Computed values

| compound | space group | theory | calculated band gap [eV] |
|---|---|---|---|
| YMoN3 | Pmc21 | DFT (PBEsol) | 1.08 |
| Ag3Pt5 | Amm2, #38 | r2SCAN-L | 0.00 |